First-principles data

Formula; Space group; Case; Theory; Remark; Result
γ-TaON; -; C substitutional on N, 4i site, fractional coordinates 0.26, 0, 0.15, growth regime where this defect forms most readily; r2SCAN with HSE06 band edges; further charges may be stable; formation energy at the VBM for charge state +2 0.15 eV
trigonal NbLiO3; -; Hf substitutional on Li, at the chemical potential limit most favorable to the defect; r2SCAN with HSE06 band edges; further charges may be stable; formation energy at the VBM for charge state +3 -11.00 eV
SrC2O2N2; R3c; N on O's site, site 18b at 0.14 0.43 0.81, in equilibrium with the phases into which the crystal would decompose; r2SCAN with HSE06 band edges; -; formation energy at the VBM for charge state 0 1.74 eV
orthorhombic Mo3Sc2O12; -; native O interstitial, at the chemical potential limit most favorable to the defect; r2SCAN with HSE06 band edges; -; "formation energy at the VBM for charge state +2 0.50 eV; formation energy at the VBM for charge state +1 1.02 eV"
Ba3P6O6N8; P-3, #147; Sm substitutional on Ba, 1a site (0, 0, 0), in equilibrium with the host's decomposition products; r2SCAN with HSE06 band edges; -; formation energy at the VBM for charge state +1 -1.08 eV
ceria (CeO2); -; Tm substitutional on Ce, at the chemical potential limit most favorable to the defect; r2SCAN with HSE06 band edges; further charges may be stable; "formation energy at the VBM for charge state +2 -0.62 eV; formation energy at the VBM for charge state +1 0.35 eV"
MoIn6O12; R-3, #148; native O interstitial, at the chemical potential limit most favorable to the defect; r2SCAN with HSE06 band edges; -; formation energy at the VBM for charge state +1 0.94 eV
hexagonal TiBaO3; -; La substitutional on Ba, Wyckoff site 2b, x = 0, y = 0, z = 0.25, growth conditions minimizing the defect formation energy; r2SCAN with HSE06 band edges; "further charges may be stable; The perfect crystal gains by a distortion that a defect or a carrier set off in another calculation, so it is probably unstable at 0 K, and these numbers are for the undistorted form"; "formation energy at the VBM for charge state +1 -2.85 eV; formation energy at the VBM for charge state 0 0.46 eV"